a collision-limit estimate on CCSD(T)//PBE0-D3(BJ) with Lindemann falloff run on gas-phase reaction BF3 → BF2 + F (remark: not checked against measurements) finished: log10 of the upper-bound rate coefficient in s⁻¹ (300 °C, 100 Pa N2 buffer gas) = -50.8
r2SCAN on HSE06 geometries run on InGaZnO4 (space group P2/m), Li on Zn's site next to interstitial H, Ga and Zn ordered in rows, charge +1, spin 1/2, about C1 symmetry, nucleus: H with 1 O at 0.99 Å and 1 Li at 1.82 Å, part of the defect, 3.1 Å from the atom with the most spin finished: isotropic ¹H HFCC a_iso = -0.18 MHz, ¹H anisotropic hyperfine constant b (A∥ = a + 2b) = 1.52 MHz, Voronoi spin population of the atom = -0.001 electrons
ωB97X-D3(BJ) run on gaseous AlCl2(PH3)⁻, singlet, in loosely held pieces, anion of: dichloro(phosphine)aluminium finished: energy of zero-point vibrations = 0.751 eV, harmonic frequency of the softest vibrational mode = 14 cm^-1, highest harmonic vibrational frequency = 2493 cm^-1
HSE06 on r2SCAN+rVV10 geometries run on wz-Al0.67Sc0.33N with a cation-site La concentration of 16.7%, (0001) epitaxial film, -1% biaxial strain, alloy modeled by one Al24Sc16La8N48 SQS, polarization reversal of 48 formula units along the lowest path found without constraints (remark: not checked against measurements) finished: energy barrier for polarization reversal = 31.7 meV per formula unit
rev-vdW-DF2 run on reaction SiC* → C* + Si* on Al-terminated RuAl(100) (remark: this method missed its lab check) finished: E_TS − E_IS, with the adsorbed reactant as initial state = 0.97 eV
B2GP-PLYP-D3(BJ)//ωB97X-D3(BJ) run on the gas-phase dissociative ionization e⁻ + RuCl(CO) → Ru(CO) + Cl⁺ + 2 e⁻ (remark: not checked against measurements; a ground state's spin is unsure) finished: thermochemical threshold E_th(0 K) = 16.34 eV
RPBE on r2SCAN geometries run on TiSi2 (space group Fddd), dissolved Sn, rich limits set by the pure elements or spontaneous vacancies, ignoring other compounds (remark: the same calculation in r2SCAN missed its lab check) finished: Q (V_Si mechanism, equilibrium, Ti-rich, from the most stable site) = 2.03 eV, equilibrium E_a for Si-vacancy-assisted diffusion from the ground-state site, Si-rich = 2.80 eV
PBE0-D3(BJ) run on the gas-phase reaction Cu(NEt2) → Cu + NEt2 (remark: not checked against measurements) finished: bond-breaking enthalpy at 298 K = 177.8 kJ/mol, entropy change of the reaction at 298 K and 1 bar = 130 J/(mol K)
r2SCAN+rVV10 run on tetragonal (P42/nmc) Hf0.5Zr0.5O2:Ca with Ca at a cation-site fraction of 3.12% and compensating V_O at an O-site fraction of 1.56%, epitaxially strained to the (111) plane of the polar phase at +1% biaxial strain, in its own lowest-energy orientation, single Zr16Hf15CaO63 SQS (remark: not checked against measurements) finished: shortest cell edge in the pseudocubic setting = 5.084 Å, intermediate axis length of the pseudocubic unit cell = 5.084 Å, longest pseudocubic axis = 5.205 Å
CCSD(T)//ωB97X-D3(BJ) run on H⁻ production by DEA to gas-phase HNSi with SiN as the neutral fragment, parent molecule: iminosilylene (remark: not checked against measurements) finished: thermochemical threshold E_th(0 K) = 4.78 eV
PBEsol on rescaled r2SCAN geometries run on tetragonal AlTi (space group No. 123), S at a vacancy trap on the Al sublattice (remark: not checked against measurements; run without spin, though r2SCAN would give the crystal moments) finished: log₁₀ c_v for 50% S trapping at 100 °C (c_v in vacancies per host atom) = -42.5, log₁₀ c_v for 50% S trapping at 400 °C (c_v in vacancies per host atom) = -24.4, log₁₀ c_v for 50% S trapping at 800 °C (c_v in vacancies per host atom) = -16.0
HSE06 on r2SCAN geometries run on amorphous In-Zn oxide (In:Zn = 1:1), O atom (bonded to 2 In and 1 Zn; 3.38 Å from the defect) at an O vacancy (charge +2; the missing O was bonded to 3 In and 1 Zn; nearest metals Zn at 2.1 Å, In at 2.2 Å, In at 2.5 Å, In at 2.7 Å and Zn at 3.4 Å) (remark: such values missed their lab check; a learned potential made the glass) finished: C_Q(¹⁷O) = 5.77 MHz
RPBE//rev-vdW-DF2 run on CH3OH* → CH3O* + H* on Mo(110) precovered with 10.7 F/nm², supercell area of 1.12 nm² (remark: not checked against measurements; the layer rearranges into a lower form than its reference; the layer has a lower arrangement that the search missed) finished: ΔE_rxn (species adsorbed separately) = -1.37 eV
transition-state theory on CCSD(T)//PBE0-D3(BJ) run on gas-phase reaction BH3 + NH3 → BH2(NH2) + H2 (remark: not checked against measurements; the barrier from the reactants' complex may be much higher) finished: decadic logarithm of the rate per molecule (s⁻¹) at T = 200 °C with 100 Pa of the co-reactant = -1.3, decadic logarithm of the rate per molecule (s⁻¹) at T = 300 °C with 100 Pa of the co-reactant = -0.5, decadic logarithm of the rate per molecule (s⁻¹) at T = 400 °C with 100 Pa of the co-reactant = 0.0
transition-state theory on optB88-vdW//r2SCAN+rVV10 run on a-SiO2 (4.1 OH/nm²), reaction O-[C5H13O2Si]* + MoF6 → O-MoF5* + [C5H13O2Si]F at a full inhibitor layer of trimethoxy(propyl)silane (bound by Si(nPr)(OMe)3 + H* → SiC5H13O2* + CH4O; 2.8 per nm²), supercell area 1.45 nm², p_gas = 10 Pa (remark: not checked against measurements; an unconfirmed saddle; one patch of a glass that a learned potential made; the slab has a lower form; with estimated vibrations) finished: log₁₀ of the net reaction rate per surface site (s⁻¹) at 250 °C, side reactions ignored = -10.2, log₁₀ of the net reaction rate per surface site (s⁻¹) at 400 °C, side reactions ignored = -7.8, log₁₀ of the net reaction rate per surface site (s⁻¹) at 550 °C, side reactions ignored = -6.2
DFT (PBEsol) run on wurtzite AlN with charge-compensating vacancies on 2.08% of cation sites and 2.08% of N sites, no applied stress or strain, modeled with an Al47N47 cell finished: a = 3.125 Å, c lattice parameter = 4.988 Å
RPBE run on coincidence interface of NiAl(110) with Al-terminated α-Al2O3(0001), coincidence-site match of 8:5 surface cells, θ = 0°, Al2O3 strain -1.8%, -3.7% (remark: the same calculation in r2SCAN missed its lab check; an idealized interface; the partner is strained, as a thick film wouldn't be; a lower structure may exist; the conductor's atoms have changed the termination; the work of separation splits a layer arbitrarily) finished: work of separation with each face keeping its interfacial atoms = 2.14 J m-2
transition-state theory on rev-vdW-DF2//r2SCAN+rVV10 run on silicon (100)-(2×1) with a single fluorine on each dimer atom, etch step (*Ge)2SiF2 + HF(g) → (*Ge)SiF3 + *GeH (HF breaking the Si-Ge back bond; once the site has reacted with 1 F2; Ge in place of two of the site's Si neighbours), 1.18 nm² supercell (remark: r2SCAN+rVV10 missed its lab check on barriers) finished: log10 r (r in s⁻¹ per free site) from the gas phase at 1 Torr, 25 °C = -13.0, log10 r (r in s⁻¹ per free site) from the gas phase at 1 Torr, 250 °C = -6.3, log10 r (r in s⁻¹ per free site) from the gas phase at 1 Torr, 600 °C = -2.6, lg(k/s⁻¹) at 25 °C, reactant already adsorbed = -7.4, lg(k/s⁻¹) at 250 °C, reactant already adsorbed = 1.0
LC-ωPBE-D3(BJ)/SMD//B3LYP-D4 run on the aqueous cleavage of the Si-N bond of SiH(OH)2-NHSiH3 (a cluster model of silicon nitride) by HF, 3 further explicit waters, etchant at 1 mol/L, an alternative to the lowest path found, associative path (remark: this method missed its lab check; ωB97M-V's Si-N barriers are far below those from measured etch rates) finished: Gibbs free energy of activation ΔG‡ at 25 °C for the greatest climb from the reactants or any previously reached minimum = 62.4 kJ/mol
r2SCAN + SOC + Boltzmann transport with a constant mean free path run on tetragonal PbPd2La2 (space group No. 127), r2SCAN-relaxed structure (remark: the same calculation in r2SCAN missed its lab check; the mean Hall coefficient's sign depends on the scattering that is assumed) finished: apparent charge-carrier density from the modulus of the mean Hall constant at 295 K = 22.1 ×10²² cm⁻³, Hall mobility per nm of mean free path at 295 K = 0.131 cm²/Vs
DFT (r2SCAN) run on F solute at the CSL-matched Ir(111)‖Ti(0001) interface, one solute per 1.02 nm² of interface, lattice-matched at 16:13 surface cells with a 13.9° twist, mismatch strain of 2.7% and 2.7% taken up by Ti (remark: not checked against measurements; an idealized interface, with no sites tried inside the Ti; the interface's composition is only metastable; a lower structure may exist; a lower, rearranged form isn't counted) finished: energy change on moving the solute from a substitutional site in bulk Ir to the most stable segregation site = -5.63 eV
DFT (r2SCAN) run on GaN, interstitial palladium, at the energy minimum of the migration path (remark: not checked against measurements) finished: lowest eigenvalue of the elastic dipole tensor in charge state 0 (positive for lattice expansion) = 21.4 eV, median of the three elastic dipole tensor eigenvalues for the defect with charge 0 (positive when the crystal tends to expand) = 24.5 eV, maximum eigenvalue of the elastic dipole tensor P_ij for q = 0 (positive = expansive) = 30.8 eV
transition-state theory on HSE06-D3(BJ)//r2SCAN+rVV10 run on native copper oxide modeled as Cu2O(100) with 5.6 bridging OH nm⁻², reaction O-H* + Hf(NMe2)4 → O-Hf(NMe2)3* + HNMe2 (Hf(NMe2)4 = tetrakis(dimethylamido)hafnium) at a full inhibitor layer of bis(dimethylamino)dimethylsilane (bound by SiMe2(NMe2)2 + H* → SiC4H12N* + C2H7N; 1.4 per nm²), supercell area 1.43 nm², p_gas = 10 Pa (remark: not checked against measurements; an unconfirmed saddle; with estimated vibrations) finished: log₁₀ of the net reaction rate per surface site (s⁻¹) at 150 °C, side reactions ignored = -1.2, log₁₀ of the net reaction rate per surface site (s⁻¹) at 250 °C, side reactions ignored = -2.0, log₁₀ of the net reaction rate per surface site (s⁻¹) at 350 °C, side reactions ignored = -2.5
transition-state theory on r2SCAN+rVV10 run on H-containing amorphous SiOCN (11 at.% H, simulated as Si40O40N18C10H14), reaction Si-N + HF → Si-F + H-N of one molecule with one Si-N bond, attack at Si bearing 2 O and 2 N, one 1.72 Å bond chosen as representative, leaving N attached to 3 Si with its other bonds 118° and 118° from it (remark: not checked against measurements; the glass is a bond-switching model; other bonds change too; the highest of 2 saddles; rough, as the saddle's unstable mode wasn't resolved; the attacked bond doesn't fully break; no tunnelling or back reaction) finished: decadic logarithm of the kinetic prefactor in s⁻¹ with the zero-point vibrational term at 25 °C = 11.3, intrinsic rate constant at 400 °C with the molecule in place at the bond (log10 of the value in s⁻¹) = -0.6, lg r at 400 °C (reaction frequency r per bond in s⁻¹, gas uptake equilibrated at 1 bar) = -5.6, decadic logarithm of the kinetic prefactor in s⁻¹ with the zero-point vibrational term at 400 °C = 11.7, intrinsic rate constant at 900 °C with the molecule in place at the bond (log10 of the value in s⁻¹) = 4.7, lg r at 900 °C (reaction frequency r per bond in s⁻¹, gas uptake equilibrated at 1 bar) = -1.1